Computed values

LDA gives AgAl2Au (Cmmm) a frequency of the lowest Γ-point optical mode (negative values denote imaginary frequencies) of -93.83 cm^-1.
PET-MAD-S 1.6 (machine-learned potential) predicts that InGaO3 (R3c) (+1.6% biaxial strain in the (0001) plane, other dimensions held) has a frequency of the lowest Γ-point optical mode (negative values denote imaginary frequencies) of 136.8 cm^-1.
PET-OMAD-S (machine-learned potential) predicts that HfO2 (P42/nmc) (under uniaxial strain of +2% in the [001] direction, other dimensions fixed) has a frequency of the lowest Γ-point optical mode (negative values denote imaginary frequencies) of 64.61 cm^-1.
PBE predicts that HfZrO4 (P-4m2) (uniaxially strained by +2% along [001]) has a frequency of the lowest Γ-point optical mode (negative values denote imaginary frequencies) of 40.48 cm^-1, an ε∞ (isotropic average) of 5.209, a directionally averaged long-wavelength refractive index of 2.282 and a birefringence (ne − no) of -0.140.
PBE+D3(BJ) predicts that hexagonal Na3Sb (P63/mmc) (-1.5% biaxial strain in the (0001) plane) has a frequency of the lowest Γ-point optical mode (negative values denote imaginary frequencies) of 46.46 cm^-1.
PET-MAD-S 1.6 (machine-learned potential) predicts that Hf4ZrN5 (R-3m) has a frequency of the lowest Γ-point optical mode (negative values denote imaginary frequencies) of 79.12 cm^-1.
r2SCAN gives a 2D sheet of ZrNCl a frequency of the lowest Γ-point optical mode (negative values denote imaginary frequencies) of 120.9 cm^-1.
optB88-vdW gives 2H-WSe2 a frequency of the lowest Γ-point optical mode (negative values denote imaginary frequencies) of 22.59 cm^-1.
PBE gives ZrTiO4 (I-4m2) (uniaxially strained by +1.5% along [001]) a frequency of the lowest Γ-point optical mode (negative values denote imaginary frequencies) of -155.9 cm^-1.
MACE-MPA-0 (machine-learned potential) gives YFeO3 (R-3c) a frequency of the lowest Γ-point optical mode (negative values denote imaginary frequencies) of -111.3 cm^-1.
PET-MAD-S 1.6 (machine-learned potential) gives CdMgPF (P-6m2) a frequency of the lowest Γ-point optical mode (negative values denote imaginary frequencies) of -199.5 cm^-1.
PW91 predicts that YSn3 (Fm-3m) (on the lattice of YCd3) has a frequency of the lowest Γ-point optical mode (negative values denote imaginary frequencies) of 109.0 cm^-1.